Computed values

ωB97X-D3(BJ) run on homogeneous gas-phase protolytic reaction between Si(CH3)4 and CH3OH producing Si(CH3)3(OCH3) and CH4 finished: activation entropy at 298 K and 1 bar (from separated reactants, singlet path) = -145.2 J/(mol K), zero-point contribution to the activation enthalpy (from separated reactants, singlet path) = -3.6 kJ/mol
rev-vdW-DF2 run on hydroxylated m-HfO2(-111) with 2.3 terminal and 2.3 bridging OH groups per nm², band of the rock of CH2 bonded to C and Si (mixed with the rock of CH2 bonded to two C; the lower in wavenumber of 2 such; one mode per cell) at the reacting site after the step O-H* + Si(nPr)Cl3 → O-Si(nPr)Cl2* + HCl, 1.3 nm² surface cell (remark: not checked against measurements; the product may have lower forms) finished: infrared intensity (per cell, field normal to the surface) = 16 km/mol
harmonic transition-state theory on RPBE//rev-vdW-DF2 run on reaction MoH2Cp2* → MoH2(cyclo[CCHCHCHCH])(Cp)* + H* on Mo(110) precovered with 4.6 NH per nm², supercell area of 1.75 nm² (remark: an adsorbate's ring lies on the surface, and has nearly left its metal; the barrier may be too high, as the path starts above the reactants' lowest state; may be too fast, as any rise to the separated fragments isn't counted) finished: log10 of the forward rate constant in s⁻¹ (200 °C) = 0.8, log10 of the forward rate constant in s⁻¹ (300 °C) = 3.0, log10 of the forward rate constant in s⁻¹ (400 °C) = 4.6
r²SCAN+rVV10 run on polar orthorhombic (Pca21) ZrO2 with Sc on 12.5% of the cation sites and compensating vacancies on 3.12% of the O sites, (001) film at 0% biaxial strain, one quasi-random Zr28Sc4O62 cell, uniform polarization reversal with oxygen crossing the cation planes, through Pbcm (remark: this method missed its lab check; real films switch at far lower fields) finished: intrinsic coercive field from the path's steepest slope (forward) = 17.6 MV/cm, intrinsic coercive field from the path's steepest slope (backward) = 17.4 MV/cm
rev-vdW-DF2 run on the reaction SiH3Cl* → SiH3* + Cl* on Si-terminated tetragonal WSi2(112) precovered with 6.4 Br per nm², 1.24 nm² cell (remark: the layer has a lower arrangement that the search missed; the surface itself rearranges; the layer rearranges into a higher form than its reference, and a lower one may exist) finished: Si-Cl distance in the transition state (breaking bond) = 2.65 Å, magnitude of the transition state's imaginary frequency (rigid slab) = 58 cm-1, net Bader charge on the adsorbate in the transition state = -0.44 e, zero-point correction to the forward barrier = -0.04 eV
r²SCAN+rVV10 on r²SCAN geometries run on α-cristobalite SiO2(101) at a coverage of 4.9 F/nm², recoil ejection of SiF from the surface, kick 50° from the outward normal at a random open azimuth to the group SiF as a whole, which has 3 Si-O bonds to the surface and whose Si lies 1.45 Å below the highest atom, 1.63 nm² cell at 0 K (remark: not checked against measurements) finished: frozen-atom removal energy (to take neutral SiF far away with every atom frozen) = 16.32 eV
HSE06 run on trigonal lithium niobate, Pb atom occupying a Nb lattice site (remark: this charge state isn't settled) finished: distance from the Pb atom to its nearest neighbour, O (charge +3) = 2.05 Å, displacement of the Pb atom from the lattice site (charge +3) = 0.14 Å, distance from the Pb atom to its nearest neighbour, O (charge +1) = 2.05 Å, displacement of the Pb atom from the lattice site (charge +1) = 0.11 Å, distance from the Pb atom to its nearest neighbour, O (charge -1) = 2.08 Å, displacement of the Pb atom from the lattice site (charge -1) = 0.04 Å
HSE06 run on ZnO (zinc oxide), defect pair of a Cu atom occupying a Zn lattice site and a S atom occupying an O lattice site, charge +2, spin 1/2, about C1 symmetry, nucleus: Cu with 2 O at 1.82 Å, 1 S at 2.18 Å and 2 Zn at 2.59 to 2.72 Å, part of the defect and with the most spin (remark: not checked against measurements) finished: quadrupole coupling eQVzz/h of ⁶³Cu = -36.2 MHz, field-gradient asymmetry η = 0.13
r²SCAN on r²SCAN+rVV10 geometries run on GaN(10-10) (clean surface), N atom (bonded to 2 C and Ti, and to Ga of the surface; one of 2 alike) of intact adsorbed Ti(NMe2)4, θ = 1.01 nm⁻² (remark: partly dissociated, with a bond stretched by over 18%) finished: Bader charge of N (ground state) = -1.27 e, Bader charge of N (with the core hole, counting its charge) = -1.20 e, adsorbate's gain of Bader electrons with the core hole (which overstates the charge transfer) = 0.26
HSE06-D3(BJ)//r²SCAN+rVV10 run on otherwise H-saturated Ge(001)(2×1), reaction CH2CH(CH3)2* → H* + CH2C(CH3)2(g) (β-hydride elimination; the group's β H atom goes to the Ge atom that bore the alkyl) at the two atoms of one dimer (Ge-CH2CH(CH3)2 and Ge-H), 2.56 nm² supercell (remark: not checked against measurements) finished: activation barrier = 3.13 eV, reverse barrier (from the adsorbed products) = 1.94 eV
r2SCAN run on Hf-doped Zn2SnO4 (P4122), 6.25% Hf_Zn, 1.5×10²¹ cm⁻³, ordered neutral dopants, site CN = 6 (O neighbors), undoped-host lattice (r2SCAN), site sym. 2, w/o SOC (remark: not checked against measurements; another form is close in energy, and other methods may prefer it) finished: mean energy of the Hf d level in the conduction band (above the valence band edge) = 5.45 eV, bottom of the Hf d level in the conduction band (above the valence band edge) = 4.64 eV, top of the Hf d level in the conduction band (above the valence band edge) = 6.11 eV, filling of the Hf d level in the conduction band = 0.0 %, share on Hf of the Hf d level in the conduction band = 38 %
r²SCAN+rVV10//rev-vdW-DF2 run on reaction Rh(acac)(cod)* → Rh(CH3C(O)CHC(CH2)O)(cod)* + H* on Rh(111) precovered with 15.9 Zn per nm², 1.57 nm² cell, acac: acetylacetonate, cod: 1,5-cyclooctadiene (remark: the same calculation in rev-vdW-DF2 missed its lab check on clean surfaces' barriers; the slab's lower magnetic state isn't used) finished: activation barrier from the adsorbed reactant = 1.16 eV, energy of the transition state relative to the gas-phase reactant = 0.12 eV